DFT-HSE06 predicts that monoclinic Sc₆Bi₂Se₁₁S (Pm, monoclinic) has a theoretical band gap Eg of 2.04 eV.
DFT-HSE06 predicts that the (100) monoclinic MgPbS₂ surface (C2/m, monoclinic) (5.6 Å thin film) has a theoretical band gap Eg of 2.48 eV.